{"formula": "WMo₂S₄Te₂", "sg": "Cm", "xc": "rev-vdW-DF2", "calculated band gap [eV]": 0.81}
{"formula": "LaCu₂GeSi", "sg": "I4mm", "case": "As dopant on a Si site, 1 out of 5", "xc": "SevenNet-l3i5 (machine-learned potential)", "substitution energy [eV]": -0.34}